Calculated properties

## polar orthorhombic (Pca21) ZrO2 with Sn on 6.25% of the cation sites, (001) film at -2% biaxial strain, one quasi-random Zr30Sn2O64 cell, uniform polarization reversal with oxygen crossing the cation planes, through Pbcm
DFT (LDA) results
remark: not checked against measurements
energy of the reversed state relative to the start, with the dopants left in place: 0.2 meV per formula unit
spontaneous polarization (half the charge switched along c): 66.6 μC/cm²

## polar orthorhombic (Pca21) ZrO2 with Sc on 12.5% of the cation sites and compensating vacancies on 3.12% of the O sites, (001) film at +2% biaxial strain, one quasi-random Zr28Sc4O62 cell, uniform polarization reversal through the tetragonal structure
DFT-PBEsol results
remark: not checked against measurements; the polar phase is strongly distorted; the tetragonal structure is distorted
energy of the reversed state relative to the start, with the dopants left in place: 3.6 meV per formula unit
spontaneous polarization (half the charge switched along c): 35.9 μC/cm²

## polar orthorhombic (Pca21) HfO2 with Ce on 12.5% of the cation sites, (001) film at +2% biaxial strain, one quasi-random Hf28Ce4O64 cell, uniform polarization reversal with the polar and spacer layers swapping roles
DFT (LDA) results
remark: not checked against measurements
energy of the reversed state relative to the start, with the dopants left in place: 4.9 meV per formula unit
spontaneous polarization (half the charge switched along c): 45.6 μC/cm²

## polar orthorhombic (Pca21) HfO2 with Eu on 6.25% of the cation sites and compensating vacancies on 1.56% of the O sites, stress-free, one quasi-random Hf30Eu2O63 cell, uniform polarization reversal with the polar and spacer layers swapping roles
r2SCAN+rVV10 results
remark: not checked against measurements
energy of the reversed state relative to the start, with the dopants left in place: 19.9 meV per formula unit
spontaneous polarization (half the charge switched along c): 49.0 μC/cm²

## Pca2₁ ZrO₂ with Sr on 6.25% and Ta on 12.5% of the cation sites, zero external stress, one special quasi-random Zr₂₆Ta₄Sr₂O₆₄ cell, domain-wall-free switching with interchange of the spacer and polar layers
DFT (LDA) results
remark: not checked against measurements
energy of the reversed state relative to the start, with the dopants left in place: 4.9 meV per formula unit
spontaneous polarization (half the charge switched along c): 51.6 μC/cm²